r2SCAN+rVV10//rev-vdW-DF2 gives MoOF<sub>3</sub> adsorbed on the Mo (110) facet (remark: the same calculation in rev-vdW-DF2 missed its lab check) an energy of adsorption (negative = exothermic) of -4.56 eV and a formation energy relative to Mo(s), HF(g), H<sub>2</sub>O(g) and H<sub>2</sub>(g) of -4.53 eV.
optB88-vdW//rev-vdW-DF2 gives PF<sub>3</sub> on Ru/Si-terminated RuSi(110) (CsCl prototype) (remark: the same calculation in rev-vdW-DF2 missed its lab check) an energy of adsorption (negative = exothermic) of -1.53 eV and a formation energy taking HF(g), PH<sub>3</sub>(g) and H<sub>2</sub>(g) as reference states of -3.07 eV.
RPBE-D3//r2SCAN+rVV10 gives BCl<sub>3</sub> adsorbed on aminated monoclinic HfO<sub>2</sub>(001), with 3.8 bridging NH<sub>2</sub> and 3.8 bridging OH per nm² (not dissociated, surface concentration 0.95E14 cm-2) (remark: not checked against measurements; the surface is metastable, as it has a lower form) an adsorption energy, defined as E(adsorbate/surface) − E(surface) − E(free adsorbate) of -1.26 eV.
ωB97M-V//r2SCAN+rVV10 gives Hf(OtBu)4 adsorbed on hydroxylated monoclinic ZrO2(-111), with 4.5 bridging OH per nm² (coverage 0.56 per nm², intact) (remark: not checked against measurements; a bond of the surface opens) an adsorption energy, defined as E(adsorbate/surface) − E(surface) − E(free adsorbate) of -3.20 eV.
r2SCAN+rVV10//rev-vdW-DF2 predicts that CO-precovered Ru(0001) (9.8 CO per nm²) with adsorbed H<sub>2</sub> (1.02 nm² of surface per periodic cell) (remark: the same calculation in rev-vdW-DF2 missed its lab check on clean surfaces) has an energy of adsorption (negative = exothermic) of -0.49 eV.
RPBE predicts that NH3 adsorbed on bare Cu(100) (coverage 0.99 per nm², intact) (remark: the same calculation in r2SCAN+rVV10 missed its lab check) has an adsorption energy, defined as E(adsorbate/surface) − E(surface) − E(free adsorbate) of -0.36 eV.
optB88-vdW//rev-vdW-DF2 gives Al(Me-amd)(CH<sub>3</sub>)<sub>2</sub> on the Al/Ni-terminated NiAl(110) surface (Me-amd: N,N'-dimethylacetamidinate) (remark: the same calculation in rev-vdW-DF2 missed its lab check) an energy of adsorption (negative = exothermic) of -1.47 eV and a formation energy relative to Al(s), CH<sub>4</sub>(g), NH<sub>3</sub>(g) and H<sub>2</sub>(g) of 2.82 eV.
ωB97M-V//r2SCAN+rVV10 gives CoCp(CO)2 adsorbed on bare Si(100), with buckled dimers (p(2×2)) (not dissociated, surface concentration 0.85E14 cm-2) (remark: the same calculation in r2SCAN+rVV10 missed its lab check; partly dissociated, with a bond stretched by over 18%) an adsorption energy, defined as E(adsorbate/surface) − E(surface) − E(free adsorbate) of -2.08 eV.
HSE06-D3//r2SCAN+rVV10 gives SiMe3(NHSiMe3) adsorbed on bare α-quartz SiO2(0001), closed by siloxane bridges (not dissociated, surface concentration 0.70E14 cm-2) (remark: not checked against measurements) an adsorption energy, defined as E(adsorbate/surface) − E(surface) − E(free adsorbate) of -0.68 eV.
rev-vdW-DF2 gives CH<sub>3</sub>C(CH<sub>2</sub>)CH<sub>3</sub> adsorbate on Mo<sub>3</sub>Si(110), Si-terminated (remark: this method missed its lab check) an energy of adsorption (negative = exothermic) of -0.59 eV and a ΔE<sub>f</sub> [CH<sub>4</sub>(g)/H<sub>2</sub>(g) reference] of 2.70 eV.
rev-vdW-DF2//r2SCAN+rVV10 predicts that CO adsorbed on Ge(100)-(2×1), with one Cl on each dimer atom (coverage 0.78 per nm², intact) (remark: not checked against measurements) has an adsorption energy, defined as E(adsorbate/surface) − E(surface) − E(free adsorbate) of -0.09 eV.
rev-vdW-DF2//r2SCAN+rVV10 predicts that AlMe2Cl adsorbed on AlN(0001), with NH2 on three in four of the top Al atoms and NH3 on the rest (not dissociated, surface concentration 1.00E14 cm-2) (remark: not checked against measurements; the slab has an unscreened polarization field; counts from the monomer, though the vapour can be largely dimers) has an adsorption energy, defined as E(adsorbate/surface) − E(surface) − E(free adsorbate) of -1.18 eV.
ωB97M-V//r2SCAN+rVV10 predicts that iPrOH adsorbed on bare α-Al2O3(0001) (not dissociated, surface concentration 0.73E14 cm-2) has an adsorption energy, defined as E(adsorbate/surface) − E(surface) − E(free adsorbate) of -1.84 eV.
rev-vdW-DF2 predicts that RhCl(CO)<sub>2</sub> adsorbed on the Al/Rh-terminated RhAl(110) surface (remark: this method missed its lab check; some starts fell apart, so it may be short-lived) has an energy of adsorption (negative = exothermic) of -3.34 eV and an E<sub>form</sub> (ref. Rh(s), CH<sub>4</sub>(g), H<sub>2</sub>O(g), HCl(g), H<sub>2</sub>(g)) of 1.70 eV.
r2SCAN+rVV10 gives the H<sub>2</sub>O/InAs(110) adsorption system with a bare substrate (not dissociated, surface concentration 0.64E14 cm-2) (remark: this method missed its lab check) an adsorption energy, defined as E(adsorbate/surface) − E(surface) − E(free adsorbate) of -0.88 eV.
RPBE//rev-vdW-DF2 gives Al(Me-amd)(CH3)2 adsorbed on Al-terminated RuAl(100) (Me-amd: N,N'-dimethylacetamidinate) (remark: the same calculation in rev-vdW-DF2 missed its lab check) an energy of adsorption (negative = exothermic) of 0.04 eV and a formation energy relative to Al(s), CH<sub>4</sub>(g), NH<sub>3</sub>(g) and H<sub>2</sub>(g) of 5.67 eV.
r2SCAN+rVV10//rev-vdW-DF2 predicts that WBr3/t-WSi2(112) (Si-terminated) (remark: the same calculation in rev-vdW-DF2 missed its lab check) has an energy of adsorption (negative = exothermic) of -5.68 eV and a formation energy with W(s), HBr(g) and H<sub>2</sub>(g) as reference states of -4.12 eV.
vdW-DF2 gives HCHO adsorbed on bare W(110) (coverage 0.88 per nm², intact) (remark: the same calculation in r2SCAN+rVV10 missed its lab check) an adsorption energy, defined as E(adsorbate/surface) − E(surface) − E(free adsorbate) of -1.70 eV.
r2SCAN+rVV10//rev-vdW-DF2 gives atomic I adsorbed on Si-terminated C54-TiSi2(111) (remark: the same calculation in rev-vdW-DF2 missed its lab check) an energy of adsorption (negative = exothermic) of -2.45 eV and a ΔE<sub>f</sub> [HI(g)/H<sub>2</sub>(g) reference] of -1.36 eV.
HSE06-D3//r2SCAN+rVV10 gives hexafluorobutadiene adsorbed on amorphous Si3N4 with 4.3 NH2 and 4.3 NH per nm² (coverage 0.86 per nm², intact) (remark: not checked against measurements; one small patch, and a learned potential made the glass; the surface is metastable, as it has a lower form; at best metastable, as a reacted form is lower in r2SCAN+rVV10) an adsorption energy, defined as E(adsorbate/surface) − E(surface) − E(free adsorbate) of -0.50 eV.
r2SCAN+rVV10 predicts that HF adsorbed on TiN(111) terminated by a complete F layer on the sites of the next N layer (not dissociated, surface concentration 1.08E14 cm-2) (remark: not checked against measurements; an idealized termination) has an adsorption energy, defined as E(adsorbate/surface) − E(surface) − E(free adsorbate) of -0.16 eV.
rev-vdW-DF2//r2SCAN+rVV10 gives trisilylamine adsorbed on amorphous InGaZnO4 with 6.9 OH per nm² (not dissociated, surface concentration 0.86E14 cm-2) (remark: not checked against measurements; one small patch, and a learned potential made the glass; the surface is metastable, as it has a lower form; at best metastable, as a reacted form is lower in r2SCAN+rVV10) an adsorption energy, defined as E(adsorbate/surface) − E(surface) − E(free adsorbate) of -0.66 eV.
optB88-vdW//rev-vdW-DF2 predicts that SiH<sub>3</sub>CH<sub>2</sub>CHCH<sub>2</sub> on a NiSi(010) surface terminated by both Ni and Si atoms (indexed with b < a < c) (remark: the same calculation in rev-vdW-DF2 missed its lab check) has an energy of adsorption (negative = exothermic) of -2.50 eV and a formation energy taking CH<sub>4</sub>(g), SiH<sub>4</sub>(g) and H<sub>2</sub>(g) as reference states of 0.50 eV.
HSE06-D3//r2SCAN+rVV10 predicts that SiMe3(OEt) adsorbed on hydroxylated anatase TiO2(001), with 4.7 terminal OH per nm² (not dissociated, surface concentration 0.78E14 cm-2) (remark: not checked against measurements; the real surface's reconstruction is left out) has an adsorption energy, defined as E(adsorbate/surface) − E(surface) − E(free adsorbate) of -1.04 eV.
ωB97M-V//r2SCAN+rVV10 predicts that TiF<sub>4</sub> on an isolated monolayer of MoS<sub>2</sub> (not dissociated, surface concentration 0.72E14 cm-2) (remark: not checked against measurements) has an adsorption energy, defined as E(adsorbate/surface) − E(surface) − E(free adsorbate) of -0.35 eV.
vdW-DF2 gives dicobalt hexacarbonyl tert-butylacetylene adsorbed on bare CoSi2(111), ending in a Si-Co-Si trilayer (not dissociated, surface concentration 0.91E14 cm-2) (remark: not checked against measurements) an adsorption energy, defined as E(adsorbate/surface) − E(surface) − E(free adsorbate) of -0.83 eV.
rev-vdW-DF2 gives SiClI<sub>3</sub> adsorbate on the silicon-terminated (112) face of tetragonal-phase MoSi<sub>2</sub> (remark: this method missed its lab check; an adsorbate has partly split) an energy of adsorption (negative = exothermic) of -1.98 eV and a formation energy ΔE<sub>f</sub> with respect to gaseous HCl, SiH<sub>4</sub>, HI and H<sub>2</sub> of -4.73 eV.
RPBE//rev-vdW-DF2 gives AlF<sub>3</sub> adsorbed on the Rh (111) facet (remark: the same calculation in rev-vdW-DF2 missed its lab check) an energy of adsorption (negative = exothermic) of -0.56 eV and a formation energy with Al(s), HF(g) and H<sub>2</sub>(g) as reference states of -4.07 eV.